Computed values

r2SCAN meta-GGA run on NaRuO4 in I41/a finished: average volume per atom = 13.4 Å3/atom